| Crystal | System | Functional | Remark | Isotropic ⁹⁹Tc hyperfine coupling a [MHz] | Axial ⁹⁹Tc hyperfine coupling b (A∥ = a + 2b) [MHz] |
|---|---|---|---|---|---|
| β-Ga2O3 | substitutional Tc impurity at the Ga site, charge +2, spin 1, on the Ga site with 6 O at a mean 2.00 Å, about C1 symmetry, nucleus: Tc with 6 O at 1.84 to 2.05 Å, part of the defect and with the most spin | r2SCAN on HSE06 geometries | transition-metal guests' couplings missed their lab check; the orbital term is left out, and may be large | -323 | 57.9 |